At the PBEsol level, magnesium at the Σ5 [001](210) symmetrical tilt grain boundary in fcc aluminum (number of solute atoms per unit GB area = 1.12 nm⁻²) (remark: the same calculation in r2SCAN missed its lab check) shows a segregation energy at the most favorable segregation site, referenced to the lowest-energy bulk Al site (negative means segregation is favorable) of -0.33 eV.